Task: estimate the DFT (PBEsol) result for Mo2GaC (R3m).
Answer: a 3.005 angstrom and unit-cell parameter c 19.83 angstrom

Q: What does DFT (r2SCAN) give for a (001) slab of BiGaSe3 (P21/m) (20.0 Å thick layer)?
A: The ionisation energy is 4.6 eV.

Q: What does HISS+SOC give for a thin (100)-oriented layer of Pb2SnS3 (~8 Å slab cut parallel to the {110} planes of the cubic parent structure)?
A: The ionisation energy is 5.1 eV.

Q: What does hybrid DFT (HSE06) give for the point defect Mg_Zn (site 1 of 4) in Cd3Zn4O7 (Cm) (1/12 substitution)?
A: The calculated maximum gap around the Fermi energy is 1.300 eV and the calculated E_gap (HOMO-LUMO) is 1.300 eV.

Q: What does HISS give for ZnFePO5 (P-1)?
A: The calculated E_gap (HOMO-LUMO) is 4.481 eV and the maximum local spin moment is 4.176 μ_B.

Task: estimate the DFT (r2SCAN) result for a (101) slab of Sc3Zn2In (P4/mmm) (9.5 Å thick layer).
Answer: DOS within ~0.2 eV of E_F 0.894 states/eV per atom

Q: What does SevenNet-l3i5 (machine-learned potential) give for the neutral point defect Rh_Cu in LaRh2Cu4 (I4/mmm) (28-atom supercell, referenced to the pure elements)?
A: The E_f is -0.2 eV.

Q: What does AM05 give for Zn2Sn2BiAsSb2 (P1)?
A: The DOS within ~0.4 eV of E_F is 0.074 states/eV per atom and the mixing enthalpy with respect to Cc ZnSnAsSb and Cc ZnSnBiSb is 6.677 meV atom⁻¹.

Task: estimate the SevenNet-0 (machine-learned potential) result for the point defect S_P in Nb4InC2P (P-6m2) (1/4 substitution).
Answer: energy of substitution -0.3 eV

Task: estimate the hybrid DFT (HSE06) result for a (100) slab of Cu8GaAl2 (P-1) (3.5 Å thick layer) (remark: doubtful: it includes the strain energy of another functional's geometry).
Answer: specific surface energy 1.5 J/m²

Task: estimate the DFT (r2SCAN) result for the neutral point defect K_i in CsKO (C2/m) (36-atom supercell, referenced to the pure elements).
Answer: E_f 0.3 eV

Q: What does MS-B86bl give for Mo4N3 (Imm2)?
A: The DOS within ~0.4 eV of E_F is 0.435 states/eV per atom.

Task: estimate the DFT (PBEsol) result for a neutral F vacancy in K2RuF6 (P-3m1) (27-atom cell).
Answer: DOS within ~0.4 eV of E_F 0.459 states/eV per atom, DOS spin polarization near E_F -96.62 %, cell spin magnetic moment 7 μ_B and maximum local spin moment 1.958 μ_B

Task: estimate the vdW-DF-cx result for a (100) slab of ZrCoSi (Pnma) (6.4 Å thick layer) (remark: doubtful: it includes the strain energy of another functional's geometry).
Answer: specific surface energy 2.8 J/m²

Task: estimate the hybrid DFT (HSE06) result for a neutral P-on-Ga antisite in InGaB2P4 (Amm2) (32-atom cell, from the pure elements) (remark: doubtful: it includes the strain energy of another functional's geometry).
Answer: E_f 2.8 eV

Q: What does MS0 give for In2GaB7N10 (P1) (remark: doubtful)?
A: The conduction-band effective mass is 0.82 m₀.

Task: estimate the HISS result for a (110) slab of Hf3ZrC4 (P4/mmm) (6.9 Å thick layer).
Answer: calculated bandgap 0.0 eV

Task: estimate the DFT (r2SCAN) result for Al4Ga3B3P8As2 (Cm).
Answer: conduction-band effective mass 0.37 m₀

Task: estimate the AM05 result for Au8Ag3In2 (Cmmm) (remark: doubtful: it includes the strain energy of another functional's geometry).
Answer: formation energy from the elements 0.1 eV/atom

Task: estimate the DFT (PBEsol) result for the neutral point defect V_Ti (site 2 of 2) in Ti4AuGaC2 (P-6m2) (32-atom supercell, referenced to the pure elements).
Answer: E_f 4.7 eV

Task: estimate the DFT (r2SCAN) result for the (11-20) surface of Ir3Ni (P-6m2) (6.7 Å film).
Answer: work function φ 4.9 eV

Q: What does BLYP give for the point defect Br_S (site 1 of 4) in YInGeS4 (P21) (1/16 substitution) (remark: doubtful)?
A: The calculated maximum gap around the Fermi energy is 0.770 eV.

Task: estimate the DFT (PBEsol) result for Ba4Li3AgHf2S10 (P1).
Answer: conduction-band effective mass 0.46 m₀

Q: What does DFT (r2SCAN) give for the neutral point defect V_C (site 2 of 2) in W4C3 (I4/mmm) (35 atoms/cell)?
A: The DOS within ~0.4 eV of E_F is 0.397 states/eV per atom.